DFT results

formula, case, method, remark, transition level above valence band of amorphous Al2O3 (+2/+1) [eV]
interstitial O near the interface of amorphous Al2O3 on amorphous SiO2, "5.5 Å into the amorphous Al2O3 from interface 2, bonded to 1 O at charge +2, bonded to 2 Al at charge -2", TASK, one site in one model; one charge is only metastable; the glass itself may hold the carrier; includes a wider rearrangement of the stack; not converged with the cell's size; an unsure charge correction; the same calculation in HSE06 missed its lab check, -0.26